DFT results

the gas-phase reaction CH3C(O)CHCO → CH3C(CH)O + CO was studied in a collision-limit estimate on PBE0-D3(BJ) with Lindemann falloff (remark: not checked against measurements; a ground state's spin is unsure; the products need a change of spin), where its upper bound on the rate constant as log10(k/s⁻¹), 300 °C, 100 Pa N2 equals -12.6. Within a collision-limit estimate on ωB97M(2)//PBE0-D3(BJ) with Lindemann falloff, the gas-phase reaction CF3CHO → CF3CO + H (remark: not checked against measurements) is found to have an upper bound on the rate constant as log10(k/s⁻¹), 300 °C, 100 Pa N2 of -18.2. Within a collision-limit estimate on CCSD(T)//PBE0-D3(BJ) with Lindemann falloff, the gas-phase reaction CH3C(CH3)C(CH3)CH3 → CH3C(CH2)C(CH3)CH3 + H (remark: not checked against measurements) is found to have an upper bound on the rate constant as log10(k/s⁻¹), 300 °C, 100 Pa N2 of -15.6. the gas-phase reaction RuO3 → RuO + O2 was studied in transition-state theory on CCSD(T)//PBE0-D3(BJ) with Lindemann falloff (remark: the same calculation in ωB97M-V missed its lab check on main-group rates; the saddle lies below the separated products; a large T1 diagnostic; spin-orbit coupling is treated only roughly; the program warned about an electronic state; the products need a change of spin), where its upper bound on the rate constant as log10(k/s⁻¹), 300 °C, 100 Pa N2 equals -31.3.